Calculated properties

| compound | symmetry | case | method | remark | DOS at E<sub>F</sub> [states/(eV atom)] |
|---|---|---|---|---|---|
| CoSi<sub>2</sub> | Fm-3m, #225 | randomly distributed C interstitials, 12.1 per 100 lattice sites, begun on the site that a DFT search chose, begun with parallel moments | r²SCAN on PBEsol geometries | the interstitials may not be on their most stable site; many defects may have changed form on relaxing; some light atoms bonded to each other; not fully relaxed; this functional tends to overestimate metals' moments | 0.25 |
| RuSi | Pm-3m, #221 | free-standing (110) nanofilm (thickness 1.44 nm), 7 atomic layers | PBEsol + non-self-consistent spin-orbit coupling on rescaled r²SCAN geometries | - | 0.271 |
| Nb | Im-3m, #229 | freestanding [110]-oriented nanowire, 1.54 nm in diameter,, 48 atoms per repeat | DFT (r2SCAN) | magnetic here, unlike the bulk, perhaps spuriously; functionals differ widely on its moments; its moments gain little, and may vanish with more k-points | 1.21 |
| ScAl | Pm-3m, #221 | freestanding [111]-oriented nanowire, 1 nm in diameter,, 24 atoms per repeat, as Al12Sc12 | RPBE on rescaled r²SCAN geometries | partly reconstructed from the ideal cut | 0.726 |